First-principles data

PBEsol gives a 2D sheet of SnPt<sub>2</sub>Se<sub>6</sub> (cell parameters taken from SnPt<sub>2</sub>S<sub>6</sub>) an ionisation energy of 5.1 eV. r2SCAN gives a 2D sheet of CrAsS<sub>4</sub> (remark: not the ground state) an ionisation energy of 6.3 eV. LDA gives a 2D sheet of HfSSe an ionisation energy of 5.9 eV. r2SCAN+D3(BJ) predicts that a sheet of Sb2SSeI2 (-1.5% biaxial strain in its plane) has an ionisation energy of 6.3 eV. HSE03 predicts that a 2D sheet of ordered SnSe<sub>0.5</sub>Te<sub>0.5</sub> has an ionisation energy of 4.1 eV. LDA predicts that a 2D sheet of BiSb<sub>3</sub>Se<sub>3</sub>Te<sub>3</sub> (ΔL/L<sub>0</sub> = +3% along the in-plane direction orthogonal to a shortest lattice vector, other dimensions clamped) (remark: doubtful) has an ionisation energy of 5.8 eV. PBEsol gives a 2D sheet of GeSe (strained +3% along both in-plane axes) an ionisation energy of 4.8 eV. HSE06 gives a 2D sheet of AlPS<sub>4</sub> (cell parameters taken from CrPS<sub>4</sub>) an ionisation energy of 6.9 eV. HSE06@PBE predicts that a 2D sheet of ordered InSe<sub>0.75</sub>S<sub>0.25</sub> (strained +4% along both in-plane axes) (remark: doubtful) has an ionisation energy of 6.2 eV. HSE06@PBE predicts that a 2D sheet of HfSn<sub>2</sub>SSe<sub>5</sub> (ε = +1% along the shortest lattice translation, zero transverse strain) (remark: doubtful) has an ionisation energy of 6.5 eV. WC gives a 2D sheet of GeTe (strained +1% along both in-plane axes) an ionisation energy of 4.2 eV. HSE06@PBE gives a 2D sheet of MoSe<sub>2</sub> (uniaxial ΔL/L<sub>0</sub> = +1.2% along the in-plane direction orthogonal to a shortest lattice vector) an ionisation energy of 5.4 eV. r2SCAN predicts that a 2D sheet of PtPdS<sub>4</sub> (strained -1.5% along both in-plane axes) has an ionisation energy of 6.6 eV. PBE gives a 2D sheet of InSbTe<sub>3</sub> (uniaxial strain of -1% parallel to the shortest primitive vector) (remark: doubtful: the cells may differ in a second way, such as a distortion that only some of them made, so their differences needn't come from the stated change) an ionisation energy of 5.0 eV. HSE03 predicts that a 2D sheet of BiSbSe<sub>3</sub> (strained +2.4% along both in-plane axes) (remark: doubtful) has an ionisation energy of 6.0 eV. PBEsol gives a 2D sheet of Bi<sub>6</sub>SSe<sub>2</sub>Te<sub>6</sub> (remark: doubtful) an ionisation energy of 5.4 eV.